ordered Cd0.75Zn0.25S (space group P-4m2)
functional: GGA-PBEsol
formation energy per atom: -0.66 eV atom⁻¹

CrNa2Te4Ti (space group P2/m)
functional: optB88-vdW
remark: doubtful: it includes the strain energy of another functional's geometry
formation energy per atom: -0.66 eV atom⁻¹

Sc2Cd (space group Cmcm)
functional: PET-OMat-S (machine-learned potential)
formation energy per atom: -0.21 eV atom⁻¹

CuTiZn (space group P4mm)
functional: GGA-PBEsol
formation energy per atom: -0.11 eV atom⁻¹

BiBr2CdCl4In (space group C2)
functional: r²SCAN
formation energy per atom: -1.13 eV atom⁻¹

Ag5AuCu2 (space group I4/mmm)
functional: rMS-RPBEl
remark: doubtful: it includes the strain energy of another functional's geometry
formation energy per atom: 0.04 eV atom⁻¹

Li2CdSiSeSTe2 (space group Cm)
functional: SevenNet-0+D3(BJ) (machine-learned potential)
formation energy per atom: -0.71 eV atom⁻¹

Fe2LaLuO6 (space group R32)
functional: HSE
remark: doubtful: it includes the strain energy of another functional's geometry
formation energy per atom: -2.62 eV atom⁻¹